First-principles data

Calculations on Ba4Te3S (Pm-3m) with DFT (LDA) (remark: doubtful: it includes the strain energy of another functional's geometry) yield an enthalpy of mixing ΔH_mix from the Fm3̄m end members BaTe and BaS of 61.11 meV/atom.
With B1WC, we obtain for Ba₄TeS₃ (Pm3̄m, cubic) (remark: doubtful: it includes the strain energy of another functional's geometry) an enthalpy of mixing ΔH_mix from the Fm3̄m end members BaTe and BaS of 77.27 meV/atom.